First-principles data

| compound | symmetry | theory | stabilisation of the most favourable collinear or non-collinear magnetic structure with respect to FM [meV per magnetic atom] |
|---|---|---|---|
| Li3Ni4SbO8 | C2/m | r2SCAN+rVV10 | 83 |